Within r2SCAN + spin-orbit coupling, electrons in CdBeS2 [Pmc21] is found to have a Seebeck coefficient at 600 K (doping 1e+18 per cm³) of -415 μV/K, a Seebeck coefficient at 600 K (doping 1e+19 per cm³) of -224 μV/K and a Seebeck coefficient at 600 K (doping 1e+20 per cm³) of -77 μV/K.